Task: estimate the r2SCAN+rVV10 result for (NH4)4(H6TeO6)2(P4O12)·2H2O in P-1.
Answer: mean Bader charge (N) -1.21 e, mean Bader charge (H) 0.58 e, mean Bader charge (P) 3.86 e, mean Bader charge (Te) 3.50 e and mean Bader charge (O) -1.39 e